Computed values

GGA-PBEsol predicts that a sheet of Sn3S4Se2 has an a-axis length of 3.702 Å, a lattice parameter b of 19.22 Å and a geometric thickness (center to center of the outermost atoms) of 3.108 Å. GGA-PBEsol predicts that ordered AlAs0.5Sb0.5 [P3m1, No. 156] has an a-axis length of 4.171 Å and a lattice parameter c of 20.64 Å. LDA gives NiCoSi4 [R-3m, No. 166] an a-axis length of 3.749 Å, a lattice parameter c of 18.41 Å, a ρ of 5.111 g cm⁻³, a ⟨d_NN⟩ of 2.279 Å and a shortest interatomic distance of 2.265 Å. r²SCAN predicts that an O-on-N substitution (O_N) in WTaN2 [P-6m2, No. 187] (substituted fraction x = 1/18) has an a-axis length of 2.900 Å, a lattice parameter c of 5.825 Å, a ⟨d⟩ from the doped site to its 6 NNs of 2.297 Å and a change in cell volume per atom of 0.811 %.